DFT results

RhAg24P7Te32 (P1) by r2SCAN+rVV10 → E_form 0.0 eV/atom
Sr3CaTi4O12 (Pm) by HSE → E_form -3.3 eV/atom
D03-ordered CoFe3 by r²SCAN → E_form -0.1 eV/atom
Sr3Ti6SnO16 (P1), no spin by HSE → E_form -3.1 eV/atom
Ga16AgZr31 (Fmm2) by r²SCAN → E_form -0.5 eV/atom
V2ZrCaO8 (I-4m2) by PBE0 → E_form -2.9 eV/atom
CuAg4Br5 (R3m) by r2SCAN+rVV10 → E_form -0.3 eV/atom
LaLuIr4 (F-43m) by r²SCAN → E_form -0.8 eV/atom
SrGe4O9 (C2) by r²SCAN → E_form -2.1 eV/atom
ReNbSi (Ima2) by r²SCAN → E_form -0.6 eV/atom
ZrSrGeO5 (C2/c) by HSE → E_form -2.9 eV/atom
Cu6BiSe6 (Pnma) by r²SCAN → E_form -0.2 eV/atom
Zn3V2O8 (Cmce) by r2SCAN+D4 → E_form -2.2 eV/atom
α-AlAsO4 by r2SCAN0 → E_form -2.2 eV/atom; vs experimental value: formation enthalpy = -1431.1 kJ/mol (298.15 K)
TiZr2Si2 (P4/mbm) by r²SCAN → E_form -0.9 eV/atom
InBi7Ag8K8Cl40 (P-1) by HSEsol → E_form -1.2 eV/atom
Cs2Li3GaO4 (Ibam) by r²SCAN → E_form -1.9 eV/atom
Zn4Pd5Sr2 (Fmmm) by r²SCAN → E_form -0.6 eV/atom
HfCl (R-3m) by r2SCAN+D4 → E_form -1.5 eV/atom
Sr3Hg2Sn3 (Cmcm) by r²SCAN → E_form -0.7 eV/atom
Be2Pd3Li3 (P4mm) by r²SCAN → E_form -0.4 eV/atom
Pt8YP2 (C2/m) by r²SCAN → E_form -0.7 eV/atom
CaZn8Fe3(PO4)8 (P-1) by r2SCAN+U → E_form -2.3 eV/atom
Mg3Te2Se (Cc) by r²SCAN → E_form -1.2 eV/atom